HSE06 gives tetragonal NiCuMoTi3 [I4/mmm, #139] ((110) plane strained biaxially by +2%) a calculated electronic band gap of 0.00 eV. r²SCAN gives orthorhombic SnInNb [Cmcm, #63] (remark: without LO-TO splitting) a highest optical phonon frequency at Γ of 217 cm⁻¹. PET-MAD-S 1.6 (machine-learned potential) predicts that tetragonal Cd4PbSeTe4 [I4/mmm, #139] has a formation energy from the elements of -0.47 eV per atom. r²SCAN predicts that monoclinic MgGeP2O8 [C2/m, #12] (-1% [001] uniaxial strain) has a strain energy Es of 0.403 meV atom⁻¹ and a uniaxial tensile stress (negative in compression) of -1.238 GPa.